Simulation summary

Task: estimate the HISS result for C<sub>N</sub> in β-Si<sub>3</sub>N<sub>4</sub> (P6<sub>3</sub>/m, hexagonal) (on the N site with 3 Si neighbours at a mean 1.74 Å, net spin 1 μB at charge 0 and 0 μB at charge -1, in a metastable form at charge 0) (remark: such values missed their lab check).
Answer: vertical emission energy for radiative capture of an electron by the defect in charge state 0 3.20 eV, vertical photoionisation energy for electron release from charge state -1 4.92 eV, vertical emission energy for radiative capture of a hole by the defect in charge state -1 1.71 eV and optical ionization energy (vertical) for hole detrapping from charge 0 3.43 eV

Task: estimate the HSE06 result for wurtzite GaN with Ca on 25% of the cation sites and Zr on 25% of the cation sites (stress-free, one quasi-random Ga24Ca12Zr12N48 cell) (remark: not checked against measurements).
Answer: cell parameter a 3.467 Å and unit-cell parameter c 5.304 Å